{"formula": "monoclinic Ca2FMoO4", "sg": "C2/m", "xc": "r2SCAN+U", "closest Mo–O contact distance [angstrom]": 1.86, "closest Ca–F contact distance [angstrom]": 2.32}
{"formula": "monoclinic SiTe5Y5", "sg": "C2/m", "xc": "r2SCAN+rVV10", "orbital-resolved DOS at EF for Y 4d (eV⁻¹ per Y atom)": 0.41, "orbital-resolved DOS at EF for Si 3p (eV⁻¹ per Si atom)": 0.072, "orbital-resolved DOS at EF for Te 5s (eV⁻¹ per Te atom)": 0.001, "orbital-resolved DOS at EF for Te 5p (eV⁻¹ per Te atom)": 0.041}
{"formula": "triclinic Ag3AuTe2", "sg": "P-1", "xc": "r2SCAN+rVV10", "average Bader volume of Ag [Å³]": 19.1, "average Bader volume of Au [Å³]": 21.8, "average Bader volume of Te [Å³]": 30.2}
{"formula": "tetragonal AlNb4Ru5", "sg": "P4/mmm", "xc": "r2SCAN", "magnetic moment [μ_B/atom]": 0.1}